ordered TaPTe0.5Se0.5 [C2, no. 5] was studied in RPA@r2SCAN, where its TaPSe–TaPTe mixing energy (Immm endmembers as reference) equals 34.61 meV/atom.
Ta4P4Te3Se [C2] was studied in DFT (LDA) (remark: doubtful: it includes the strain energy of another functional's geometry), where its TaPSe–TaPTe mixing energy (Immm endmembers as reference) equals 16.30 meV/atom.